First-principles data

We ran r2SCAN+rVV10 on Cs2K5O2Br3 (I4/mmm, #139) and found that its average volume per atom is 31.4 Å³/atom. We ran r2SCAN meta-GGA on calcium copper uranium sulfide (Ca2CuUS5) (Cmc21, #36) and found that its average volume per atom is 23.3 Å³/atom.